DFT results

MS2 run on Co2 Ge1 Ni2 Si3 (space group P1), 2 + 2 superlattice finished: electronic density of states near the Fermi level (within about 0.4 eV) = 0.286 states/eV per atom